DFT results

rev-vdW-DF2 predicts that CH3CH2CH2CH on Pt(111) (remark: this method missed its lab check) has a formation energy w.r.t. CH4(g) + H2(g) of 2.22 eV.
r²SCAN-D4//ωB97X-D3(BJ) gives gaseous SiHFCl (name: chlorofluorosilyl radical) an ionization energy (adiabatic) of 8.18 eV.
r²SCAN+rVV10 gives initially bare Mo(110), after adsorbing 1.2 H per nm² (0.84 nm² cell) (remark: this method missed its lab check on level shifts) a work function of 4.67 eV and a change in work function from the unmodified surface of 0.01 eV.
scalar-relativistic r²SCAN predicts that an isolated pair of neutral Li and V atoms (lowest electronic state found, the interaction energy over the bare nuclei's repulsion) (remark: not checked against measurements; r2SCAN's free V atom has a configuration that isn't the lowest in CCSD(T)) has a screening function at an interatomic distance of 1.8 Å of 0.000996, a screening function at an interatomic distance of 2 Å of -0.000359 and a screening function at an interatomic distance of 2.2 Å of -0.00128.
PBE0-D3(BJ) gives the gas-phase reaction Sr(NEt2)2 → Sr(NHEt)(NEt2) + C2H4 (remark: not checked against measurements) a ΔrH(298 K) of 99.1 kJ mol⁻¹ and a reaction entropy at a temperature of 298 K and a pressure of 1 bar of 155 J/(mol K).
r²SCAN predicts that a Si_Al-Si_Al pair in alpha-Al2O3 (#167) (charge -2, atom: Si with 3 O at 1.64 Å and 1 Si at 2.17 Å, part of the defect) (remark: leaves out electrons in basins with no nucleus) has a Si Bader charge q (ground state) of 2.73 e.
LAK on r²SCAN geometries predicts that an In atom (bonded to 6 O at 2.09 to 2.35 Å) in a-In–Ga–Zn–O with cation ratio In:Ga:Zn = 4:1:1 (defect-free, melt-quenched sample 3) (remark: such values missed their lab check, which had only other elements; a learned potential made the glass) has a C_Q (e²qQ/h) of ¹¹⁵In of -250 MHz.
PBE0-D3(BJ) gives gaseous Fe(guan)2 (guan: N,N'-diisopropyl-2-dimethylamidoguanidinato) a dipole moment of the molecule, μ of 0.17 D, a HOMO eigenvalue of -4.84 eV, a theoretical frontier orbital energy gap of 4.59 eV, a ZPE of 1520.7 kJ mol⁻¹, a S°(298 K) of 845 J/(mol K) and a harmonic wavenumber of the strongest infrared band of 1577 1/cm.
BEEF-vdW on rescaled rev-vdW-DF2 geometries gives a single Ti_Rh defect on a site 2.2 Å under the stepped (211) surface of Rh (remark: the same calculation in rev-vdW-DF2 missed its lab check on pure metals) a formation energy of substitutional Ti on the Rh site (referenced to the elemental solids) of -2.66 eV and a segregation energy E_seg with respect to the same type of site at a depth of 4.5 Å (negative if this site is favoured) of -0.45 eV.
HISS predicts that interstitial F in amorphous InGaZnO4 of low density (5.53 g/cm³) (at a site where it rests at charge -1 as a fluoride ion, with F bonded to Ga at 2.04 Å, In at 2.31 Å, Fermi level at the conduction band minimum, against ½F2) (remark: a learned potential made the glass; not checked against measurements; one site in one model) has a defect formation energy E^f[X^q] for q = -1 of -3.64 eV.
rev-vdW-DF2 + harmonic transition-state theory gives outward migration of boron at the Al/Ni-terminated (110) surface of NiAl (boron at 1.4 atoms per nm², moving from its lowest energy minimum at depths of 2.15 to 4.3 Å to its lowest at depths up to 2.15 Å) (remark: not checked against measurements; a whole plane shifted sideways, so it may depend on the slab's size) a log₁₀(k/s⁻¹) at 200 °C of 12.2, a log₁₀(k/s⁻¹) at 300 °C of 12.4 and a log₁₀(k/s⁻¹) at 400 °C of 12.5.
LC-ωPBE-D3(BJ)/SMD//B3LYP-D4 with no outer waters and a literature proton hydration energy gives the aqueous equilibrium [FeF2(H2O)4] ⇌ [FeF2(OH)(H2O)]⁻ + 2 H2O + H⁺ (remark: the same calculation in ωB97M-V/SMD missed its lab check; the method's mean absolute error on like measurements is 4.1 log units) a negative base-10 logarithm of the acid dissociation constant at 25 °C of 13.4.